| Formula | Symmetry | Functional | Bulk modulus [GPa] |
|---|---|---|---|
| orthorhombic Y2InB2 | Cmmm, No. 65 | DFT-r2SCAN | 81 |